r2SCAN+rVV10 gives a surface Ga atom (bonded to 3 N, and to O of the adsorbate; 0.1 Å above the adsorbate-free surface's top heavy atom) beside reacted RuO4 (split into O3Ru (on Ga and N) and O (on Ga)) on clean GaN(10$\bar{1}$0) surface (θ = 1.01 nm⁻²) (remark: other products may be lower) a shortest bond length Ga-N of 1.90 Å, a longest bond length Ga-N of 2.00 Å and a bond length Ga-O (to the adsorbate) of 2.02 Å.

r2SCAN ΔSCF on r2SCAN+rVV10 geometries gives a surface Al atom (bonded to 3 O, and to C of the adsorbate; 0.1 Å below the adsorbate-free surface's top heavy atom) beside reacted ZnEt2 (split into C2H5Zn (on O) and C2H5 (on Al)) on bare amorphous Al2O3 (coverage 0.90 per nm²) (remark: its lab check passed, but had no case like this; one small patch, and a learned potential made the glass; its calibration, in a metal, may not carry over; other products may be lower) a core-level Al 2p3/2 binding energy (from the vacuum level of the adsorbate-free surface, calibrated to one measured line) of 79.09 eV.

r2SCAN on HSE06 geometries gives the indium–lithium complex (In$_{Ga}$–Li$_{Ga}$) in monoclinic gallia (charge -1, spin 1/2, on the Ga site with 4 O at a mean 1.84 Å and the Ga site with 6 O at a mean 2.00 Å, about C1 symmetry, nucleus: Ga with 4 O at 1.78 to 1.88 Å, 3.23 Å from the atom with the most spin) a net spin on the atom (in its Voronoi cell) of -0.001 electrons.

DD-PBE0 on HSE06 geometries gives the tantalum–zirconium complex (Ta$_{Hf}$–Zr$_{Hf}$) in monoclinic hafnium dioxide (charge -1, spin 1, about C1 symmetry, nucleus: Hf with 7 O at 2.06 to 2.25 Å, 3.39 Å from the atom with the most spin) (remark: hardly checked against measurements for such a metal; the isotropic part lacks core polarization) an isotropic ¹⁷⁷Hf hyperfine coupling a of 8.42 MHz and an axial ¹⁷⁷Hf hyperfine coupling b (A∥ = a + 2b) of -0.20 MHz.

r2SCAN molecular dynamics gives one impact of a neutral 25 eV Ar atom on α-quartz SiO$_{2}$(0001), bare and closed by Si–O–Si bridges (incident along the normal, aimed at a point 0.1 Å from the highest Si atom, on a line that passes 1.57 Å from O at the top and 1.51 Å from O 0.1 Å below the top, slab at 0 K, at the moment of the greatest force on the projectile) (remark: one trajectory, not a mean) a force on the projectile of 43.8 eV/Å, a distance from the projectile to the nearest Si atom of 1.55 Å, a depth of the projectile (below the host's highest atom, negative above it) of -0.83 Å and a kinetic energy of the projectile of 5.15 eV.

RPBE on rescaled r2SCAN geometries gives a freestanding 0.65 nm thick membrane with (11$\bar{2}$0) surface orientation, made of molybdenum monophosphide (MoP) in P$\bar{6}$m2 (slab of 4 atomic layers, ordered O adlayer (5.6 atoms/nm²) on the top surface) (remark: this method missed its lab check on elements' work functions) a work function (mean of the top and bottom faces) of 5.19 eV.

DFT (r2SCAN) gives wurtzite CdSe (P63mc) with In on 2.78% of the Cd sites (4.9×10²⁰ cm⁻³) (periodic array of neutral dopants, at the undoped r2SCAN+rVV10 lattice, no spin-orbit coupling) (remark: the same calculation in HSE06 missed its lab check) a calculated change in the band gap (undoped host with as many electrons in jellium) of -0.014 eV, a rise of the absorption edge (undoped host with as many electrons in jellium) of 1.230 eV, an optical effective mass (undoped host with as many electrons in jellium) of 0.332 m_e and a unscreened plasma energy (undoped host with as many electrons in jellium) of 1.42 eV.

HSE06 on r2SCAN geometries gives AlAs (F-43m) with Si on 3.12% of the As sites (6.8×10²⁰ cm⁻³) (periodic array of neutral dopants, at the undoped r2SCAN lattice, no spin-orbit coupling) (remark: not checked against measurements) a shift of the valence band edge on doping (aligned at the host's cores) of 0.179 eV, a spectral weight kept by the valence band edge of 86 %, a share of the valence band edge on Si of 9.2 %, a shift of the conduction band edge on doping (aligned at the host's cores) of 0.036 eV, a spectral weight kept by the conduction band edge of 99 % and a share of the conduction band edge on Si of 0.9 %.

rev-vdW-DF2 predicts that the reaction CH3CH(CH3)OH* → CH3CH(CH3)O* + H* on Rh(111) precovered with 9.9 F per nm² (1.01 nm² cell) has a O-H distance in the transition state (breaking bond) of 1.60 Å, a magnitude of the transition state's imaginary frequency (rigid slab) of 702 cm-1, a net Bader charge on the adsorbate in the transition state of -0.01 e and a zero-point correction to the forward barrier of -0.21 eV.

ωB97M-V/SMD//B3LYP-D4 predicts that the aqueous Si(SiH$_{3}$)$_{3}$–Br + H$_{3}$O⁺ acid hydrolysis reaction (Si–Br cleavage, cluster model of Si following a halogen etch) (3 extra explicit H2O, [etchant] = 1 M, associative pathway) (remark: this method missed its lab check; rough, as its top isn't a saddle; probably too high, as the hydronium must stay beside the bond) has a zero-point part of the Gibbs energy barrier at 25 °C of 5.4 kJ/mol and a thermal enthalpy part of the Gibbs energy barrier at 25 °C of -5.2 kJ/mol.

PBE0-D3(BJ) on r2SCAN+rVV10 geometries predicts that the reaction Hf-O + NH3 → Hf-NH2 + H-O of one molecule with one Hf-O bond in amorphous Hf2Si2O5N2 (at one 2.03 Å bond picked as typical, with the attacked Hf bonded to 5 O and 1 N, and the leaving O to 1 Si and 2 Hf at angles of 84° and 131° to the bond) (remark: a learned potential made the glass) has a calculated gap of the cell at Γ (before the molecule comes) of 5.32 eV and a calculated gap of the cell at Γ (with the molecule beside it, before it reacts) of 5.22 eV.

RPBE on r2SCAN geometries predicts that a nickel-for-zirconium substitution in zirconium(IV) carbide (ZrC) in Fm$\bar{3}$m (remark: not checked against measurements) has a solution energy (against bulk Ni and bulk Zr) of 5.75 eV.